Computed values

the (110) Sn3Se4 surface (space group C2/m) (film 11.5 angstroms in thickness) was studied in SevenNet-0 (machine-learned potential), where its surface energy equals 0.15 J/m2.
the (110) FePt2Zn surface (space group P4/mmm) (film 5.9 angstroms in thickness) was studied in PBEsol, where its surface energy equals 2.19 J/m2.
NdNi2P2 (space group I4/mmm) was studied in r2SCAN, where its magnetic moment equals 0.62 μB/atom.
Ga2Si2O7 (space group C2/m) was studied in r2SCAN, where its electron effective mass equals 0.40 m_e.
Within LDA, a (110)-cut slab of NbPt4Pd2 (slab thickness of about 11 Å, indexed in the ordered cell, Pd atoms nearest the surface replaced with Zn) is found to have a work function of 5.08 eV.
Within PBEsol, a substitutional gallium impurity at the indium site in hexagonal gadolinium indate (1 out of 6) is found to have a lattice constant a of 6.292 Å, a lattice constant c of 12.20 Å, a mean distance from the doped site to its 5 nearest neighbours of 1.971 Å and a change in volume per atom of -2.049 %.
A substitutional cadmium impurity at the indium site (next to 6 Cu) in CoCuIn2 (space group P6/mmm) (1 out of 18) was studied in r2SCAN, where its lattice constant a equals 5.248 Å, its lattice constant c equals 9.005 Å, its mean distance from the doped site to its 6 nearest neighbours equals 2.629 Å and its change in volume per atom equals -0.210 %.
RuNi4Al5 (space group C2/m) was studied in PBEsol, where its bulk modulus equals 181 GPa.